CoFeMn2C4 (space group I-4, no. 82); optB86b-vdW; net magnetic moment μ 0.12 Bohr magnetons per atom
Sn3Np (space group Pm-3m, no. 221), (001) in-plane biaxial strain of +4.5%; r²SCAN; net magnetic moment μ 0.00 Bohr magnetons per atom
TlMoOCl4 (space group C2, no. 5); PBEsol+SOC; net magnetic moment μ 0.14 Bohr magnetons per atom
C4H12Br4FeP (space group F-43m, no. 216), external pressure of 0.5 GPa; HISS; net magnetic moment μ 0.23 Bohr magnetons per atom
Mn2LaBaS5 (space group P4/mmm, no. 123); PBEsol+SOC; net magnetic moment μ 0.94 Bohr magnetons per atom
CuAgCr2 (space group P4/mmm, no. 123); r²SCAN; net magnetic moment μ 0.00 Bohr magnetons per atom
SnGaIr2Fe4 (space group P-4m2, no. 115); HSEsol; net magnetic moment μ 1.55 Bohr magnetons per atom
Ba2CoPtN (space group P4/mmm), at 4 GPa; optB88-vdW; net magnetic moment μ 0.00 Bohr magnetons per atom
CoIrV6 (space group I4/mmm, no. 139); r²SCAN; net magnetic moment μ 0.18 Bohr magnetons per atom
AuMn4C2As (space group P-6m2, no. 187); HISS; net magnetic moment μ 1.90 Bohr magnetons per atom
manganese hexafluorotitanate (space group P-1, no. 2), (010) in-plane biaxial strain of -1%; BLYP; net magnetic moment μ 0.00 Bohr magnetons per atom
Co5W (space group Cmmm, no. 65), lattice fixed to that of MnCo5; GGA-PBEsol; net magnetic moment μ 0.54 Bohr magnetons per atom
BiRuPb2O6 (space group Fm-3m, no. 225), lattice fixed to that of Ba2RuBiO6; MVS; net magnetic moment μ 0.30 Bohr magnetons per atom
Fe8Ag (space group I4/mmm), -3.6% biaxial strain in the (001) plane; EV93; net magnetic moment μ 2.26 Bohr magnetons per atom
CuCo3O (space group Pm-3m, no. 221); BEEF-vdW; net magnetic moment μ 0.79 Bohr magnetons per atom
SnMnTl4F12 (space group R-3m, no. 166), external pressure of 6 GPa; GGA-PBEsol; net magnetic moment μ 0.17 Bohr magnetons per atom
Rh2FeHf3 (space group P4/mmm, no. 123), (001) in-plane biaxial strain of +2.4%; WC; net magnetic moment μ 0.12 Bohr magnetons per atom
Ni3O8 (space group R-3, no. 148); vdW-DF2; net magnetic moment μ 0.36 Bohr magnetons per atom
CoPd4In3 (space group P2/m), +1.6% biaxial strain in the (001) plane, other dimensions held; r²SCAN; net magnetic moment μ 0.00 Bohr magnetons per atom
Ni7Co5 (space group C2/m, no. 12); TM; net magnetic moment μ 1.09 Bohr magnetons per atom
PtCo2PdGe2 (space group Amm2, no. 38), external pressure of 3 GPa; HSE12s; net magnetic moment μ 0.00 Bohr magnetons per atom
CoSr2O2Cl2 (space group I4/mmm, no. 139); HSE; net magnetic moment μ 0.43 Bohr magnetons per atom
Ga2MnV3C2 (space group P3m1, no. 156); optPBE-vdW; net magnetic moment μ 0.32 Bohr magnetons per atom
iron(II) oxide (space group P6_3/mmc, no. 194), spin-parallel state; MS-PBEl; net magnetic moment μ 2.01 Bohr magnetons per atom
Pd3Au4FeMn (space group P-1, no. 2), ordering with P-1 symmetry, 100% of pairs unlike; HSE; net magnetic moment μ 0.94 Bohr magnetons per atom
CrCdTlBr6 (space group P312, no. 149); vdW-DF2; net magnetic moment μ 0.33 Bohr magnetons per atom
Au7Ru (space group Fm-3m, no. 225), lattice fixed to that of RuIr7; LDA; net magnetic moment μ 0.00 Bohr magnetons per atom
MnBPb (space group P2_1/m, no. 11), magnetic moments in a 90° spiral; GGA-PBEsol; net magnetic moment μ 0.00 Bohr magnetons per atom
Fe9Pt (space group P-6m2), on the lattice of Ru9Pt; GGA-PBEsol; net magnetic moment μ 2.46 Bohr magnetons per atom
Co4Pt (space group I4/m, no. 87); LDA; net magnetic moment μ 1.40 Bohr magnetons per atom
Pt4VS3Se7 (space group P3m1, no. 156); v2-sregTM; net magnetic moment μ 0.08 Bohr magnetons per atom
VHfF6 (space group I4/mmm, no. 139); r²SCAN; net magnetic moment μ 0.00 Bohr magnetons per atom